DFT results

crystal	space group	case	theory	result
silver tetrachloroaurate	C2/c, #15	freestanding sheet, 1-layer	r²SCAN+D3(BJ)	calculated lowest direct bandgap 1.108 eV
Mg2CdHgSe4	P3m1	(11-20) surface, 8.6 Å film	HSE	specific surface energy 0.3 J/m2